Compound & Symmetry & Case & Theory & Magnetic moment of Fe (on the site nearest the fault plane) [μB] & Magnetic moment of Fe (far from the fault) [μB] \\
\hline
aluminum antimonide (AlSb) & F$\bar{4}$3m & Fe substituting for Al at an intrinsic stacking fault (ISF) on (111), defect charge of 0 & r²SCAN & 3.66 & 3.66 \\